Simulation summary

* tetragonal MnCo4 (space group I4/m, tetragonal), (100) surface, d_slab = 8.2 Å: HSE06 net magnetic moment μ 2.33 μ_B/atom
* LaVO3 (space group Pnma), (100) surface, 8.2 Å film: HSE06 (remark: not the ground state) net magnetic moment μ 0.40 μ_B/atom
* tetragonal Hf2MnIr (space group P4/mmm, tetragonal), (110) surface, d_slab = 4.5 Å: PBEsol net magnetic moment μ 0.48 μ_B/atom
* monoclinic Mn3Fe4 (space group C2/m, monoclinic): LDA net magnetic moment μ 1.44 μ_B/atom
* cubic TiFeCoGa (space group F-43m, cubic), (110) surface, d_slab = 4.1 Å: r2SCAN (remark: doubtful) net magnetic moment μ 0.42 μ_B/atom
* tetragonal Fe2Pd5Pt (space group I4/mmm, tetragonal): r2SCAN net magnetic moment μ 1.12 μ_B/atom
* cubic MnRhCoZn (space group F-43m, cubic), (110) surface, d_slab = 6.1 Å: HSE06 net magnetic moment μ 1.58 μ_B/atom
* orthorhombic CsKNiCl5 (space group Imm2, orthorhombic): optPBE-vdW net magnetic moment μ 0.12 μ_B/atom
* monoclinic CrTi2TaN4 (space group P2/m, monoclinic): PBEsol net magnetic moment μ 0.17 μ_B/atom
* rhombohedral NiGeO3 (space group R-3, rhombohedral): vdW-DF-cx net magnetic moment μ 0.40 μ_B/atom
* orthorhombic CrMnNi4 (space group Amm2, orthorhombic): r2SCAN (remark: doubtful) net magnetic moment μ 0.33 μ_B/atom
* tetragonal ScFeSi (space group P4/nmm, tetragonal), (100) surface, d_slab = 11.7 Å: r2SCAN (remark: doubtful) net magnetic moment μ 0.17 μ_B/atom
* Zr2VSe6 (space group R-3): LDA net magnetic moment μ 0.12 μ_B/atom
* Pt3Ni7 (space group C2/m): r2SCAN net magnetic moment μ 0.69 μ_B/atom
* rhombohedral Co2AgCu (space group R3m, rhombohedral): TM net magnetic moment μ 0.85 μ_B/atom
* CrIr (space group P4/mmm), (101) surface, 10.7 Å film: LDA (VWN) net magnetic moment μ 0.00 μ_B/atom
* tetragonal RhCo4Ga5 (space group P4/mmm, tetragonal), (110) surface, d_slab = 4.1 Å: HSE06 net magnetic moment μ 0.64 μ_B/atom
* orthorhombic MnFe2Co3 (space group Cmmm, orthorhombic): PBEsol net magnetic moment μ 2.01 μ_B/atom
* rhombohedral VCoSi (space group R-3m, rhombohedral), (11-20) surface, d_slab = 7.5 Å: r2SCAN+rVV10 (remark: doubtful) net magnetic moment μ 0.33 μ_B/atom
* MgCe (space group Pm-3m): LDA (remark: doubtful) net magnetic moment μ 0.22 μ_B/atom
* tetragonal MnCoGa (space group I4mm, tetragonal), (100) surface, d_slab = 4.4 Å: HSE12 net magnetic moment μ 1.99 μ_B/atom
* D019 MoCo3 (space group P63/mmc, hexagonal), (0001) surface, d_slab = 6.0 Å: WC net magnetic moment μ 0.43 μ_B/atom
* monoclinic FeCo2Ni2 (space group Cm, monoclinic): r2SCAN net magnetic moment μ 1.55 μ_B/atom
* tetragonal SmNi2Ge2 (space group I4/mmm, tetragonal), (100) surface, d_slab = 8.1 Å: PBEsol net magnetic moment μ 1.15 μ_B/atom